Simulation summary

Crystal, Space group, System, Theory, Total spin-up minus spin-down population of the O atoms [electrons], Total spin-up minus spin-down population of the Si atoms [electrons], Total spin-up minus spin-down population of the Zr atoms [electrons]
alpha-quartz SiO2, P3_221, "Zr–Zr complex (Zr_Si–Zr_Si), charge state +1, total spin 1/2, approximate point group C1", r2SCAN on HSE06 geometries, 1.03, 0.00, -0.03